Simulation summary

1. F on Si(111) at −2% strain: VASP (PBE) (remark: counted from the hydrogen-terminated face) surface stress change -0.420 N/m